Calculations on tetragonal W3MoO12 in P4/mmm with PBEsol yield an elastic stiffness constant C33 of 631.2 GPa, an elastic stiffness constant C44 of 67.62 GPa, a Poisson's ratio (Voigt–Reuss–Hill average) of 0.275, a longitudinal acoustic velocity (polycrystalline average) of 8.054 km s⁻¹, a speed of sound (shear waves, polycrystal) of 4.485 km s⁻¹ and a Debye temperature derived from elastic moduli of 620.5 K.
With PBEsol, we obtain for monoclinic MnZn2O3 in Cm an average volume per atom of 12.1 Å^3/atom.